DFT results

LuNi2B2C (I4/mmm), at 6 GPa; GGA-PBE; change in volume: -2.917 %
NbSe2 (P63/mmc), at 2 GPa; PBE+D3(BJ); change in volume: -3.468 %
ZrHfBa2O6 (P4/mmm), at 1.5 GPa; GGA-PBEsol; change in volume: -0.866 %
TiLuSeO6 (P312), at 4 GPa; GGA-PBE; change in volume: -2.559 %
Cd2SeTe (P-6m2), at 1.5 GPa; GGA-PBE; change in volume: -2.634 %
La2MoN2O2 (P-6m2), at 2.5 GPa; GGA-PBE; change in volume: -1.637 %
Mo4WZrN6 (P3m1), at 8 GPa; GGA-PBEsol; change in volume: -2.143 %
Mg2AsBr (R3m), at 6 GPa; GGA-PBE; change in volume: -16.90 %